compound & symmetry & case & theory & closest Re···Re contact [Å] & shortest Re–Cu distance [Å] & closest Cu···Cu contact [Å] \\
\hline
Cu & Fm-3m & random distribution of Re on the Cu sublattice, concentration of 2.9 per 100 host sites & GGA-PBEsol & 2.37 & 2.50 & 2.44 \\